Simulation summary

Al(CH3)Cl2 on Mo(321) | detailed balance with unit sticking on RPBE//rev-vdW-DF2 (remark: the same calculation in rev-vdW-DF2 missed its lab check on binding energies; some starts fell apart, so it may be short-lived) | log10 k_des (s⁻¹) at 200 °C -1.1 | log10 k_des (s⁻¹) at 300 °C 2.2 | log10 k_des (s⁻¹) at 400 °C 4.4